First-principles data

RbCoS2 [C2/c, #15] by r2SCAN+rVV10 -> magnetic moment per atom 0.25 μ_B/atom
KHgBi [P6_3/mmc, #194] by r2SCAN+rVV10 -> magnetic moment per atom 0.00 μ_B/atom
Lu2MgOs [Fm-3m, #225] by r2SCAN+rVV10 -> magnetic moment per atom 0.00 μ_B/atom
RhAgZn2 [P4/mmm] by r2SCAN -> magnetic moment per atom 0.00 μ_B/atom
TiP2S6 [Fdd2, #43] by vdW-DF3-opt2 -> magnetic moment per atom 0.00 μ_B/atom
Sr2RuSi [P4/nmm, #129] by r2SCAN+rVV10 -> magnetic moment per atom 0.00 μ_B/atom
K2NiP [Cmcm, #63] by r2SCAN -> magnetic moment per atom 0.12 μ_B/atom
Ni3Cu4Al8 [Pm-3m, #221] by PBE -> magnetic moment per atom 0.00 μ_B/atom